Sc2FeAl4Ge2 [I4/mmm] by r2SCAN meta-GGA → volume 16.9 Å³ per atom
TaNb2WCo8 [P3m1], Zr substitutional on Nb (next to 12 Co, 1 Nb and 3 W), 1 of 6 replaced by HSE06 hybrid DFT → density of states within about 0.4 eV of the Fermi level 0.792 states/eV per atom
LuCuAs2 [P4/nmm], Co substitutional on Cu, 1 of 8 replaced by HSE06 hybrid DFT → density of states within about 0.4 eV of the Fermi level 0.169 states/eV per atom, spin polarisation near the Fermi level -8.16 %, net spin moment of the cell 2.072 μB, largest spin moment on one atom 1.987 μB
SrAg4 [I4/mmm], (100) surface, 8.6 Å film by DFT (PBEsol) → surface energy 0.80 J/m²
Ta3AsP2(11-20) slab [P-6m2], 5.0 Å thick film by DFT (PBEsol) → density of states within about 0.2 eV of the Fermi level 0.803 states/eV per atom
ilmenite NiTiO3 [R-3], Pb substitutional on Ti, 1 of 8 replaced by DD-PBE0 (remark: not the ground state) → calculated widest gap near the Fermi level 2.815 eV, calculated gap between filled and empty levels 2.815 eV, net spin moment of the cell 16 μB, largest spin moment on one atom 1.661 μB
Ag4ZnIn2 [C2/m] by MACE-MPA-0 (machine-learned potential) → lowest optical phonon at the zone centre (negative if imaginary) 34.38 cm⁻¹
Pd5Zn(10-10) slab [P-62m], 8.2 Å thick film by r2SCAN+D3(BJ) → density of states within about 0.2 eV of the Fermi level 1.533 states/eV per atom
CaMoSiO5 [C2/c] by HSE03 → calculated widest gap near the Fermi level 2.013 eV, calculated gap between filled and empty levels 0.969 eV, largest spin moment on one atom 1.198 μB
MoN2(11-20) slab [P-6m2], 8.7 Å thick film by DFT-LDA → work function 3.59 eV
Ba2CdB2O6, (100) slab, approximately 8 Å thick, with Pb on the outermost Ba sites by HSE06 hybrid DFT → calculated band gap 3.86 eV
RbCaVI2Cl4 [C2] by PET-OMat-S (machine-learned potential) → volume 35.8 Å³ per atom
Zr3Co2PdAl3(10-10) slab [P-62m], 12.0 Å thick film by r2SCAN meta-GGA → surface energy 2.29 J/m²
SrScSn, (100) slab, ~7 Å thick, indexed on the ordered crystal's axes, outermost Sc replaced by Zr by rev-vdW-DF2 → density of states within about 0.2 eV of the Fermi level 1.410 states/eV per atom
CaRu2Zn2B [P4/mmm] by r2SCAN meta-GGA → lattice constant a 4.189 Å, lattice constant c 5.394 Å
Na4HF3 [Pm-3m], Ca substitutional on Na (next to 4 F and 2 H), 1 of 16 replaced by HSE06 hybrid DFT (remark: doubtful: it includes the strain energy of another functional's geometry) → substitution energy 1.68 eV
Au2Ag6Sb [Immm], (010) surface, 4.3 Å film by HISS → calculated band gap 0.00 eV
CaMnF6(100) slab [C2/m], 7.8 Å thick film by HSE06 hybrid DFT → net magnetic moment 0.38 μB per atom
Ag2SnS2Te(100) slab [Cmc2_1], 6.1 Å thick film by DFT-LDA (remark: doubtful: it includes the strain energy of another functional's geometry) → surface energy 0.31 J/m²
LaGa2Ge2 [P-3m1], neutral interstitial Ge, periodic cell with 30 atoms by r2SCAN meta-GGA → density of states within about 0.4 eV of the Fermi level 0.316 states/eV per atom
TaSnSSe3 [Pm], sheet, 1 layer by rVV10 → calculated band gap 0.00 eV
BaLaPd2Sb2(11-20) slab [P-3m1], 9.1 Å thick film by MS-PBEl → calculated band gap 0.00 eV
B8 AlP, neutral H in an interstitial position, periodic cell with 48 atoms by DFT (PBEsol) → density of states within about 0.4 eV of the Fermi level 0.141 states/eV per atom
Ti2Ru2NiAl [P3m1], neutral vacancy on the Ru sublattice (next to 2 Al, 3 Ni, 3 Ru and 6 Ti), 36-atom cell, chemical potentials of the pure elements by HSE06 hybrid DFT (remark: doubtful: it includes the strain energy of another functional's geometry) → formation energy 2.33 eV